[r2SCAN+rVV10] ordered Sn0.75Ge0.25F2 (C2, no. 5): hole mass (harmonic mean over directions) = 1.839 m_e, energy of mixing from SnF2 and GeF2 in the P41212 structure = -3.663 meV/atom
[PBEsol+D3(BJ)] KInTe2 (I4/mcm, no. 140): hole mass (harmonic mean over directions) = 0.592 m_e